Calculated properties

Calculations on one impact of a neutral 25 eV N atom on single MoS2 sheet (incident along the normal, on a line that passes 1.44 Å from S at the top and 1.89 Å from S at the top, slab at 0 K, at the moment of the greatest force on the projectile) with r2SCAN molecular dynamics (remark: one trajectory, not a mean) yield a projectile force F_proj of 14.8 eV/Å, a distance r from the incident particle to the nearest Mo atom of 1.59 Å, a projectile depth below the topmost host atom (negative if above) of 1.16 Å and an E_kin of the projectile of 20.37 eV.